Computed values

| Formula | Theory | Remark | Dissociation energy (T = 0 K) [eV] |
|---|---|---|---|
| gas-phase dissociation CoCl2(OMe2)⁻ (in loosely held pieces) → CoCl(OMe2) + Cl⁻ | ωB97M-V//ωB97X-D3(BJ) | not checked against measurements | 2.09 |
| gas-phase dissociation Ir(CO)(PMe3)⁺ → Ir(PMe3)⁺ + CO | ωB97M-V//ωB97X-D3(BJ) | not checked against measurements; includes a large, rough spin-orbit shift | 1.97 |
| the gas-phase dissociation WCl2Br⁻ → WClBr + Cl⁻ | ωB97M-V//ωB97X-D3(BJ) | not checked against measurements; a ground state's spin is unsure | 2.80 |
| dissociation of NbCl5⁻ into NbCl4 and Cl⁻ in the gas phase | ωB97M-V//ωB97X-D3(BJ) | not checked against measurements | 2.56 |